Computed values

Al3B5N8 (Cm) | r²SCAN | ΔH_f -1.14 eV atom⁻¹
Sn4TeSSe6 (Cm) | PBE+D3(BJ) | ΔH_f -0.34 eV atom⁻¹
Mo3Al (Immm) | PBE | ΔH_f -0.10 eV atom⁻¹
SiGeO4 (P21/c) | SevenNet-0 (machine-learned potential) | ΔH_f -2.13 eV atom⁻¹
SnTiO4 (P312) | PBEsol | ΔH_f -2.18 eV atom⁻¹
Cr2CN (P-3m1) | MACE-MPA-0 (machine-learned potential) | ΔH_f -0.26 eV atom⁻¹
HfTi4S5Se5 (P3m1) | PBE+D3(BJ) | ΔH_f -1.29 eV atom⁻¹
AlGa2N3 (P-3m1) | WC (remark: doubtful: it includes the strain energy of another functional's geometry) | ΔH_f -0.53 eV atom⁻¹
ZrTi2C (P63/mmc) | LDA | ΔH_f -0.51 eV atom⁻¹
Hf3SSe5 (Cm), sheet, 1 layer | rev-vdW-DF2 (remark: doubtful: it includes the strain energy of another functional's geometry) | ΔH_f -1.39 eV atom⁻¹
BaSr2Sn3O9 (P-3m1) | r²SCAN (remark: doubtful: it includes the strain energy of another functional's geometry) | ΔH_f -2.50 eV atom⁻¹
Ga3Sc2AlP3N3 (Cm) | r²SCAN+rVV10 (remark: doubtful: it includes the strain energy of another functional's geometry) | ΔH_f -1.00 eV atom⁻¹
Mn2FeCoNi12 (I4/mmm) | PBE+rVV10L (remark: doubtful: it includes the strain energy of another functional's geometry) | ΔH_f -0.06 eV atom⁻¹
dibarium nitride (Ba2N) (R-3m) | r²SCAN (remark: doubtful) | ΔH_f -0.62 eV atom⁻¹
SiAs2O7 (P63/m) | r²SCAN (remark: doubtful) | ΔH_f -1.73 eV atom⁻¹
ReMo3S3Se2Te3 (Cm) | SevenNet-l3i5 (machine-learned potential) (remark: doubtful: it includes the strain energy of another functional's geometry) | ΔH_f -0.45 eV atom⁻¹